{"formula": "wurtzite CdS", "sg": "P6_3mc", "case": "Cl interstitial", "xc": "HSE06", "remark": "a lower state may be missing; this method missed its lab check", "transition level above valence band (+1/-1) [eV]": 1.12, "transition level below conduction band (+1/-1) [eV]": 1.10}
{"formula": "amorphous InGaZnO4 of low density (4.75 g/cm³)", "case": "O atom (bonded to 1 Ga and 2 Zn at 1.80 to 1.89 Å), defect-free, quenched sample 8", "xc": "HSE06 on r2SCAN geometries", "remark": "such values missed their lab check; a learned potential made the glass", "quadrupole coupling C_Q of ¹⁷O [MHz]": 3.76}
{"formula": "elementary step Rh(C2H4)(CO)2* → Rh(CO)2* + C2H4* on RhAl(110) with mixed Al/Rh termination", "xc": "rev-vdW-DF2", "remark": "this method missed its lab check", "activation barrier from the adsorbed reactant [eV]": 0.65}
{"formula": "clean (0001) surface of ruthenium", "case": "tetrakis(dimethylamido)hafnium adsorbed on a full inhibitor layer of trimethoxy(propyl)silane (bound by Si(nPr)(OMe)3 → SiC6H15O3* + ½ H2; 1.9 per nm²), 1.57 nm² cell", "xc": "transition-state theory on rev-vdW-DF2//r2SCAN+rVV10", "remark": "not checked against measurements; with estimated vibrations", "log10 of the rate constant of molecular desorption in s⁻¹ (150 °C)": 12.8}
{"formula": "amorphous SiO2 network averaging 1/6 OH group per Si atom (model stoichiometry Si36O75H6)", "case": "reaction Si-OH + NH3 → Si-NH2 + H2O of one molecule with one Si-OH bond, at one 1.62 Å bond picked for a low product, with the attacked Si bonded to 4 O, and the leaving O to 1 H and 1 Si at an angle of 114° to the bond, in the product", "xc": "r2SCAN+rVV10", "remark": "the glass is a bond-switching model", "Bader charge of the attacked Si [e]": 3.22, "Bader charge of the molecule's N [e]": -1.60}
{"formula": "hydroxylated MgO(111), with 13.1 bridging OH per nm²", "case": "band of the Si-O stretch of O bonded to three Mg and Si (one mode per cell) at the reacting site after the step O-H* + SiMe3(NMe2) → O-SiMe3* + HNMe2, 0.9 nm² cell", "xc": "rev-vdW-DF2", "remark": "such values missed their lab check in r2SCAN+rVV10; the product may have lower forms", "harmonic wavenumber [cm-1]": 938}
{"formula": "fcc Cu(111)/TaN(111)/fcc Cu(111) junction with 11 atomic layers of Ta-terminated rock-salt TaN", "case": "listed from the bottom up, matched at 13:9:13 surface cells, strained by up to 1.5%, each crystal's close-packed rows turned from the last one's by 14° then 14°, the two leads aligned", "xc": "r2SCAN", "remark": "an idealized interface; a lower structure may exist", "interlayer spacing (between the TaN and the upper Cu) [Å]": 2.21, "shortest N-Cu distance (between the TaN and the upper Cu) [Å]": 3.47, "shortest Ta-Cu distance (between the TaN and the upper Cu) [Å]": 2.47}
{"formula": "SiH3 overlayer on tetragonal WSi2(112) with Si termination", "case": "1.24 nm² cell", "xc": "RPBE//rev-vdW-DF2", "remark": "not checked against measurements", "mean formation energy per adsorbate (7.2 per nm², against SiH4(g) and H2(g)) [eV]": 0.07, "mean formation energy per adsorbate (9.6 per nm², against SiH4(g) and H2(g)) [eV]": 0.42}